DFT results

When a rhombohedral ordered Mg0.2Hg0.2Zn0.6S(11-20) slab (space group R3m, rhombohedral) (7.8-Å-thick slab) is calculated with PBE+D3, the electron affinity is 3.67 eV.
When a sheet of ordered Sn0.5Ge0.5Se2 is calculated with LDA, the electron affinity is 5.77 eV.
We ran PBEsol on a rhombohedral ordered Mg0.4Zn0.6S(11-20) slab (space group R3m, rhombohedral) (7.7-Å-thick slab) and found that its electron affinity is 3.40 eV.
When a CsCl-type cesium auride(110) slab (space group Pm-3m, cubic) (12.4-Å-thick slab) is calculated with PBE, the electron affinity is 2.31 eV. Experimentally, CsAu (Pm-3m) has an electron affinity of 1.4 eV.